YP5(10-1) surface (P21/m, no. 11), top layer P, then YP2, from the bulk band edges by hybrid DFT (HSE06) -> electron affinity (EA) 4.6 eV
Ge(TeO3)2 (P21/c), (010) surface, ending in O over O, TeO and Ge, from the bulk band edges by DFT (r2SCAN) -> electron affinity (EA) 3.9 eV
1T-SnSe2(10-13) surface (P-3m1, no. 164), top layer Se, then Se, Sn and Se, from the bulk band edges by r²SCAN+rVV10 -> electron affinity (EA) 5.6 eV; vs experiment: SnSe2 (P-3m1): electron affinity = 5.18 eV (n-type)
Sr2Sb2O5(100) surface (Pnma, no. 62), top layer O, then 2 Sb, from the bulk band edges by hybrid DFT (HSE06) -> electron affinity (EA) 2.5 eV
orthorhombic BeSiN2 (Pna21), (010) surface, ending in BeSiN2 over BeSiN2, from the bulk band edges by DFT (r2SCAN) -> electron affinity (EA) 1.2 eV
BaMn2O3(010) surface (Immm, no. 71), top layer BaMn2O3, then BaMn2O3, from the bulk band edges by r²SCAN+U -> electron affinity (EA) 1.7 eV
Ag2GeSe2S(100) surface (Cmc21, no. 36), top layer Se, then Ag, from the bulk band edges by r²SCAN+rVV10 -> electron affinity (EA) 5.0 eV
BaAu2S2 (I41/amd), (001) surface, ending in half a plane of BaS2 over 2 Au, from the bulk band edges by r²SCAN+rVV10 -> electron affinity (EA) 3.0 eV
Nd2Te3(101) surface (Pnma, no. 62), top layer Te, then Te and NdTe, from the bulk band edges by hybrid DFT (HSE06) (remark: 4f levels left out) -> electron affinity (EA) 5.1 eV
orthorhombic LaRhO3(001) surface, top layer 2 O, then O, from the bulk band edges by DFT (r2SCAN) -> electron affinity (EA) 3.6 eV
C28H26Mn2N4O10(011) surface (P-1, no. 2), top layer H (out of CH), then 2 H (out of C3H3O), 2 H, half a plane of C, C3HO (out of C3H3O), H, C (out of CH) and CHNO, from the bulk band edges by r²SCAN+rVV10 -> electron affinity (EA) 2.9 eV
Cu2WO5(100) surface (C2/m, no. 12), top layer 2 O, then Cu, from the bulk band edges by DFT (r2SCAN) -> electron affinity (EA) 5.2 eV
cubic SrZrO3 (Pm-3m), (210) surface, ending in ZrO2 over SrO, from the bulk band edges by hybrid DFT (HSE06) -> electron affinity (EA) 1.2 eV
NaPrTe2(210) surface (Fd-3m, no. 227), top layer NaPrTe2, then NaPrTe2, from the bulk band edges by hybrid DFT (HSE06) (remark: 4f levels left out) -> electron affinity (EA) 3.6 eV
Ca2NiPtO6(001) surface (C2/m, no. 12), top layer half a plane of Ni, then O, from the bulk band edges by DFT (r2SCAN) -> electron affinity (EA) 4.9 eV
La6FeGe2S14(10-10) surface (P3, no. 143), top layer half a plane of Fe, then S, from the bulk band edges by hybrid DFT (HSE06) -> electron affinity (EA) 2.8 eV
Zn2SnGeP4(001) surface (I-4, no. 82), top layer half a plane of P, then ZnSn, from the bulk band edges by hybrid DFT (HSE06) -> electron affinity (EA) 3.8 eV
BaLaBi2S6(001) surface (P21/c, no. 14), top layer Bi (out of BiS), then S, S (out of BiS), Ba, S, LaS, S, Bi, S, S, Bi, S, LaS, S, Ba and BiS, from the bulk band edges by hybrid DFT (HSE06) -> electron affinity (EA) 2.8 eV
BaSi6ON8(110) surface (Imm2, no. 44), top layer half a plane of Ba, then N, from the bulk band edges by DFT (r2SCAN) -> electron affinity (EA) 0.1 eV
UH8C14O6 (C2/m), (100) surface, ending in O over 4 H, from the bulk band edges by r²SCAN+rVV10 -> electron affinity (EA) 4.8 eV
Sr3V2H2O5(001) surface (Immm, no. 71), top layer O, then Sr, from the bulk band edges by hybrid DFT (HSE06) -> electron affinity (EA) 0.5 eV
Bi2ZnF12(011) surface (P-1, no. 2), top layer F, then F and F, from the bulk band edges by hybrid DFT (HSE06) -> electron affinity (EA) 8.1 eV
LiPdGaF6(0001) surface (P-31c, no. 163), top layer half a plane of Pd, then 3 F, from the bulk band edges by DFT (r2SCAN) -> electron affinity (EA) 6.0 eV
Cu2Ga2TeSe3(001) surface (C2, no. 5), top layer Se, then Ga, from the bulk band edges by DFT (r2SCAN) -> electron affinity (EA) 4.6 eV